DFT results

an adlayer of EtCp on Ru(10-15), 1.69 nm² cell
functional: optB88-vdW//rev-vdW-DF2
remark: not checked against measurements; a forced packing, past saturation
mean formation energy per adsorbate at 4.7 per nm², against CH4(g) and H2(g): 5.98 eV

NH2(ads) on Mo(110), slab area 1.12 × 10⁻¹⁴ cm² per cell
functional: rev-vdW-DF2
mean formation energy per adsorbate at 0.9 per nm², against NH3(g) and H2(g): -1.24 eV
mean formation energy per adsorbate at 3.6 per nm², against NH3(g) and H2(g): -1.24 eV
mean formation energy per adsorbate at 5.3 per nm², against NH3(g) and H2(g): -1.23 eV
mean formation energy per adsorbate at 7.1 per nm², against NH3(g) and H2(g): -1.23 eV
mean formation energy per adsorbate at 8.0 per nm², against NH3(g) and H2(g): -1.13 eV
mean formation energy per adsorbate at 8.9 per nm², against NH3(g) and H2(g): -1.06 eV

SiCl* adlayer on hexagonal MoSi2(10-11) (Si termination), slab area 1.07 × 10⁻¹⁴ cm² per cell
functional: optB88-vdW//rev-vdW-DF2
remark: not checked against measurements
adsorbate formation energy, averaged over all adsorbates at 8.4/nm², with respect to SiH4(g), HCl(g) and H2(g): -1.21 eV
adsorbate formation energy, averaged over all adsorbates at 9.4/nm², with respect to SiH4(g), HCl(g) and H2(g): -1.06 eV
adsorbate formation energy, averaged over all adsorbates at 10.3/nm², with respect to SiH4(g), HCl(g) and H2(g): -0.94 eV

an adlayer of SiH3 on Si-terminated CoSi2(111), 1.12 nm² cell
functional: r2SCAN+rVV10//rev-vdW-DF2
remark: not checked against measurements
mean formation energy per adsorbate at 6.3 per nm², against SiH4(g) and H2(g): -0.90 eV
mean formation energy per adsorbate at 7.2 per nm², against SiH4(g) and H2(g): -0.82 eV
mean formation energy per adsorbate at 8.1 per nm², against SiH4(g) and H2(g): -0.72 eV